DFT results

## brookite TiO2 in Pbca, #61, (0 1 0)-oriented surface, 9.2 Å film
HSE06 results
electron affinity: 4.81 eV
measured: TiO2 (phase not stated): electron affinity = 4.1 eV (from conduction band minimum versus vacuum)

## NaAcPb2Se4 in I-4m2
TASK results
mean electron mass: 0.28 electron masses

## Ti2AlN in P63/mmc
optB88-vdW results
density of states within about 0.4 eV of the Fermi level: 0.458 states/eV per atom

## tetragonal CrCuAl2 in P4/mmm, #123
optB88-vdW results
density of states within about 0.4 eV of the Fermi level: 0.581 states/eV per atom
spin polarisation near the Fermi level: -2.06 %
largest spin moment on one atom: 1.591 μB

## cubic Co4InO8 in F-43m, #216
PET-OMat-S (machine-learned potential) results
longitudinal speed of sound in a polycrystal: 6.105 km/s
transverse speed of sound in a polycrystal: 2.913 km/s
elastic Debye temperature: 440.9 K

## monoclinic Zr2NiCu in P2_1/m, #11
HSE06 results
theoretical band gap: 0.00 eV

## Sc2Bi3SbTe9 in P1, neutral Bi vacancy (site 3 of 3), 30-atom cell
r²SCAN+D3(BJ)-ATM results
remark: doubtful: the moment doesn't fit the electron count, so bands are partly filled on this k-mesh
net spin moment of the cell: 0.834 μB
largest spin moment on one atom: 0.205 μB

## CaAu2Zn5 in Immm, (010) surface, 11.1 Å film
HSE06 results
theoretical band gap: 0.00 eV

## monoclinic ScAlO3 in P2_1/m, #11, (0 1 0)-oriented surface, 6.5 Å film
HSE06 results
electron affinity: 1.46 eV

## monoclinic RbCuTe3 in C2/c, #15
PET-OMAD-S (machine-learned potential) results
remark: doubtful: it relaxed to a cell whose proportions differ from the given one's by over 8%
volume: 31.1 Å³ per atom

## rhombohedral AlBAs2 in R3m, #160, neutral Al-site vacancy (VAl) (site 2 of 2), 72-atom cell
r2SCAN results
mean outward shift of the defect site's first shell of neighbours: -0.304 Å
largest shift of a host atom: 0.341 Å

## hexagonal ZrPtGe in P6_3mc, #186, (11-20)-oriented surface, 8.6 Å film
SevenNet-0 (machine-learned potential) results
surface energy: 1.22 J/m²

## Ti2NbZn3 in P4/mmm, Ta substituting for Ti, 1 in 8
LDA results
remark: doubtful: it includes the strain energy of another functional's geometry
substitution energy: 0.41 eV

## triclinic Zn2Sn2PBi2Sb in P1, #1
HSE06 results
remark: doubtful
theoretical band gap: 0.25 eV

## monoclinic VPdTe4 in Cm, #8, 2D slab, 1 layer
r²SCAN+D3(BJ) results
cleavage energy: 0.47 J/m²

## tetragonal PuOCl in P4/nmm, #129
PBEsol results
remark: doubtful
density of states within about 0.4 eV of the Fermi level: 1.873 states/eV per atom
spin polarisation near the Fermi level: 100 %

## orthorhombic Ag2BiSbO2S2 in Imma, #74
HSE06+D3 results
theoretical band gap: 1.17 eV

## rhombohedral MgFeBi2O6 in R3, #146, Sn-on-Bi substitution (SnBi) (site 2 of 2), 1 in 8
r²SCAN+rVV10 results
remark: doubtful: it includes the strain energy of another functional's geometry
substitution energy: -1.83 eV

## orthorhombic TaNb2Ge6 in C222, #21, Bi-on-Ge substitution (BiGe) (next to 5 Ge, 2 Nb and 3 Ta), 16.7% Bi
r2SCAN results
density of states within about 0.4 eV of the Fermi level: 0.358 states/eV per atom

## monoclinic IrPd3Ni4Si8 in Cm, #8, neutral Ni-site vacancy (VNi) (site 2 of 3), 32-atom cell
r²SCAN+rVV10 results
density of states within about 0.4 eV of the Fermi level: 0.292 states/eV per atom

## monoclinic NaZr2TiF11 in C2/m, #12, neutral O at an interstitial site (O_i), 30-atom cell
HSEsol results
theoretical widest gap near the Fermi level: 2.559 eV
theoretical gap between filled and empty levels: 2.336 eV
net spin moment of the cell: 2 μB
largest spin moment on one atom: 0.912 μB

## monoclinic Hf7TiMo6 in Pm, #6
HSE06 results
remark: doubtful: it includes the strain energy of another functional's geometry
energy of formation: 0.15 eV per atom

## tetragonal ScCo2In in P4/mmm, #123, neutral Sc-on-In antisite defect (ScIn), 32-atom cell, from the pure elements
PET-OMat-S (machine-learned potential) results
defect formation energy: -0.54 eV

## Ba2PtSi in Amm2, (010) surface, 5.0 Å film
r2SCAN results
theoretical band gap: 0.00 eV

## monoclinic Ni2ZnSnPb3 in Cm, #8
r2SCAN results
volume: 21.3 Å³ per atom

## V5Ru2 in C2/m, (100) surface, 9.3 Å film
HISS results
density of states within about 0.2 eV of the Fermi level: 0.532 states/eV per atom

## TiTa2WN4 in P3m1, (11-20) surface, 7.2 Å film
r2SCAN results
theoretical band gap: 0.00 eV

## rhombohedral LaCoO3, neutral Li at an interstitial site (Li_i), 40-atom cell
r2SCAN results
largest shift of a host atom: 0.485 Å

## tetragonal LaRhAsO in P4/nmm, #129, (1 0 0)-oriented surface, 4.1 Å film
LDA results
theoretical band gap: 0.00 eV

## CuSiO3 in Pmma
r²SCAN+rVV10 results
remark: not the ground state
largest spin moment on one atom: 0.723 μB

## LaTlI, Sc-on-La substitution (ScLa) in a sheet, 1 in 8
r2SCAN results
theoretical widest gap near the Fermi level: 0.496 eV
theoretical gap between filled and empty levels: 0.496 eV

## hexagonal-diamond Ge in P63/mmc
GFN1-xTB (tight binding) results
theoretical band gap: 0.00 eV